Calculated properties

ScZnVO<sub>4</sub> [Imma, orthorhombic], point defect Va<sub>V</sub>[0], simulation box of 28 atoms | BEEF-vdW | N(E) within ~0.4 eV of E<sub>F</sub>: 0.243 states/eV per atom | spin polarisation near the Fermi level: 98.44 % | total spin moment per cell: 3 Bohr magnetons | largest local spin magnetic moment μ<sub>spin</sub>: 1.118 Bohr magnetons
Hf2FeIr [Fm-3m] | r²SCAN | N(E) within ~0.4 eV of E<sub>F</sub>: 0.423 states/eV per atom | spin polarisation near the Fermi level: 44.30 % | largest local spin magnetic moment μ<sub>spin</sub>: 1.724 Bohr magnetons
Ag<sub>2</sub>Sc<sub>2</sub>CdInAl<sub>2</sub> [Cmmm, orthorhombic] | r²SCAN | N(E) within ~0.4 eV of E<sub>F</sub>: 0.582 states/eV per atom | alloy formation enthalpy from the Pmmm parent compounds AgScInAl and AgScCdAl: 2.426 meV/atom
BaMg<sub>4</sub>Ge<sub>2</sub>Si [P4/mmm, tetragonal] | HSE | N(E) within ~0.4 eV of E<sub>F</sub>: 0.120 states/eV per atom
Zr<sub>6</sub>FeAs<sub>2</sub> [P31m, trigonal] | HSEsol | N(E) within ~0.4 eV of E<sub>F</sub>: 0.651 states/eV per atom
UCu<sub>2</sub>Si<sub>2</sub> [I4/mmm, tetragonal], point defect La<sub>U</sub>, on 1 of 5 sublattice sites | r²SCAN | N(E) within ~0.4 eV of E<sub>F</sub>: 0.528 states/eV per atom | spin polarisation near the Fermi level: 59.83 % | total spin moment per cell: 10.32 Bohr magnetons | largest local spin magnetic moment μ<sub>spin</sub>: 2.376 Bohr magnetons
B11 TiAu [P4/nmm] | r2SCAN-L | N(E) within ~0.4 eV of E<sub>F</sub>: 0.584 states/eV per atom
Hf<sub>5</sub>Ru<sub>3</sub> [P4/mmm, tetragonal], point defect Au<sub>Ru</sub> (site 1 of 2), on 1 of 12 sublattice sites | r²SCAN | N(E) within ~0.4 eV of E<sub>F</sub>: 0.664 states/eV per atom
Sc5N4 [R-3m], neutral Sc vacancy (site 3 of 3), 36-atom cell | HISS | N(E) within ~0.4 eV of E<sub>F</sub>: 0.141 states/eV per atom
Zr<sub>2</sub>RuGe<sub>2</sub> [P4/mbm, tetragonal], point defect v<sub>Ru</sub>[0], simulation box of 30 atoms | GGA-PBEsol | N(E) within ~0.4 eV of E<sub>F</sub>: 0.447 states/eV per atom
ZrNiCuSi2 [I-4m2] | LDA | N(E) within ~0.4 eV of E<sub>F</sub>: 0.304 states/eV per atom
Ba2Mg6Ge3 [P31m], Si substituting for Ge, 1 in 9 | r²SCAN | N(E) within ~0.4 eV of E<sub>F</sub>: 0.357 states/eV per atom
La<sub>2</sub>Zn<sub>3</sub>Ge [Pmm2, orthorhombic], point defect Cd<sub>Zn</sub> (next to 2 Ge and 1 Zn), on 1 of 12 sublattice sites | HSEsol | N(E) within ~0.4 eV of E<sub>F</sub>: 0.629 states/eV per atom
YPt<sub>2</sub>Zn [P4/mmm, tetragonal] | optB88-vdW | N(E) within ~0.4 eV of E<sub>F</sub>: 0.257 states/eV per atom
titanium sesquioxide (Ti<sub>2</sub>O<sub>3</sub>) [Pbcn, orthorhombic] | SCAN+rVV10 | N(E) within ~0.4 eV of E<sub>F</sub>: 0.515 states/eV per atom
Rh6Al6SiGe2 [R-3] | HSE | N(E) within ~0.4 eV of E<sub>F</sub>: 0.320 states/eV per atom | alloy formation enthalpy from the P-3m1 parent compounds Rh<sub>2</sub>Al<sub>2</sub>Si and Rh<sub>2</sub>Al<sub>2</sub>Ge: 0.771 meV/atom
Sc8P3S4 [C2/m], neutral P vacancy (site 2 of 2), 30-atom cell | HSE | N(E) within ~0.4 eV of E<sub>F</sub>: 0.363 states/eV per atom
InAl<sub>5</sub>P<sub>4</sub>Sb<sub>2</sub> [P3m1, trigonal], point defect Ga<sub>Al</sub> (site 1 of 5), on 1 of 15 sublattice sites | optB88-vdW | N(E) within ~0.4 eV of E<sub>F</sub>: 0.118 states/eV per atom
ScNi<sub>2</sub>Al [Fm-3m, cubic] | HSE12 | N(E) within ~0.4 eV of E<sub>F</sub>: 0.402 states/eV per atom
MnFe5CoNi5 [P4mm] | vdW-DF-C09 | N(E) within ~0.4 eV of E<sub>F</sub>: 0.996 states/eV per atom | spin polarisation near the Fermi level: -5.82 % | largest local spin magnetic moment μ<sub>spin</sub>: 2.498 Bohr magnetons
Hf5Ti2C7 [C2/m], Si substituting for C (site 2 of 4), 1 in 21 | r2SCAN+SOC | N(E) within ~0.4 eV of E<sub>F</sub>: 0.152 states/eV per atom
SrNiPb3 [I4mm] | GGA-PBEsol | N(E) within ~0.4 eV of E<sub>F</sub>: 0.419 states/eV per atom
Hf<sub>2</sub>MoC<sub>2</sub>N [Imm2, orthorhombic] | r²SCAN | N(E) within ~0.4 eV of E<sub>F</sub>: 0.338 states/eV per atom
LaY<sub>2</sub>ScP<sub>4</sub> [P2/m, monoclinic] | AM05 | N(E) within ~0.4 eV of E<sub>F</sub>: 0.137 states/eV per atom
La<sub>4</sub>SbTe<sub>7</sub> [P-4m2, tetragonal], point defect v<sub>La</sub>[0] (next to 9 Te), simulation box of 24 atoms | r2SCAN+rVV10 (remark: doubtful) | N(E) within ~0.4 eV of E<sub>F</sub>: 0.355 states/eV per atom
Ba<sub>2</sub>Sr<sub>3</sub>Ca<sub>4</sub> [C2/m, monoclinic], point defect Ba<sub>i</sub>[0], simulation box of 36 atoms | r²SCAN | N(E) within ~0.4 eV of E<sub>F</sub>: 1.305 states/eV per atom
TiCoSi [P-62m, hexagonal], point defect Ag<sub>Si</sub> (next to 3 Co and 6 Ti), on 1 of 9 sublattice sites | r²SCAN (remark: doubtful: the average over energy may be far from the value at the Fermi level itself, and can even change the other way) | N(E) within ~0.4 eV of E<sub>F</sub>: 0.674 states/eV per atom
silver indium diselenide (AgInSe<sub>2</sub>) [R-3m, rhombohedral], point defect Mn<sub>Ag</sub>, on 1 of 7 sublattice sites | vdW-DF | N(E) within ~0.4 eV of E<sub>F</sub>: 0.222 states/eV per atom | spin polarisation near the Fermi level: 15.21 % | total spin moment per cell: 4.849 Bohr magnetons | largest local spin magnetic moment μ<sub>spin</sub>: 4.376 Bohr magnetons
Al<sub>5</sub>BN<sub>3</sub>As<sub>3</sub> [P3m1, trigonal], point defect C<sub>N</sub> (site 1 of 3), on 1 of 12 sublattice sites | r2SCAN+rVV10 | N(E) within ~0.4 eV of E<sub>F</sub>: 0.067 states/eV per atom
spinel Mg<sub>2</sub>VO<sub>4</sub>, point defect Au<sub>V</sub>, on 1 of 4 sublattice sites | r²SCAN | N(E) within ~0.4 eV of E<sub>F</sub>: 0.219 states/eV per atom | largest local spin magnetic moment μ<sub>spin</sub>: 0.524 Bohr magnetons
Pt3SSe2Te3 [Cm], neutral Se vacancy (site 2 of 2), 27-atom cell | HISS | N(E) within ~0.4 eV of E<sub>F</sub>: 0.184 states/eV per atom
Ni<sub>2</sub>Pt<sub>2</sub>Al<sub>5</sub>Si<sub>3</sub> [Fmm2, orthorhombic] | LDA | N(E) within ~0.4 eV of E<sub>F</sub>: 0.322 states/eV per atom